- adsorbate-free Ru (0001) facet, surface Ru atom (bonded to 9 Ru, and to Ga of the adsorbate; level with the adsorbate-free surface's top heavy atom; one of 3 alike) beside reacted GaEt3 (split into C2H5Ga (on Ru) and 2 × C2H5 (on Ru)), coverage 0.99 per nm²: PBEsol ΔSCF on r2SCAN+rVV10 geometries (remark: its lab check passed, but had no case like this; other products may be lower) core-level Ru 3d5/2 binding energy (from the Fermi level, calibrated to one measured line) 279.62 eV, core-level Ru 3d5/2 binding-energy shift (relative to the substrate's own line) -0.38 eV